Calculations on a Ti interstitial (Tiᵢ) in beta-barium orthotitanate (at the defect's most favorable μ limit) with r2SCAN with HSE06 band edges yield a formation energy with Fermi level at valence band top (charge -2) of 13.83 eV, a formation energy with Fermi level at valence band top (charge -3) of 19.49 eV and a formation energy with Fermi level at valence band top (charge -4) of 25.36 eV.

Calculations on interstitial P in LiBeP (space group P4/nmm) (in the growth that favours it most) with r2SCAN with HSE06 band edges yield a formation energy with Fermi level at valence band top (charge +1) of 2.67 eV, a formation energy with Fermi level at valence band top (charge 0) of 3.58 eV and a formation energy with Fermi level at valence band top (charge -1) of 4.22 eV.